PBEsol predicts that BaAg<sub>2</sub>GeCl<sub>6</sub> (space group R3) (remark: without LO-TO splitting) has a highest phonon wavenumber at q = 0 (without LO–TO splitting) of 231 1/cm. LDA gives A15 SnV<sub>3</sub> (space group Pm-3n) ((001)-plane biaxial strain: +1%) (remark: without LO-TO splitting) a highest phonon wavenumber at q = 0 (without LO–TO splitting) of 276 1/cm.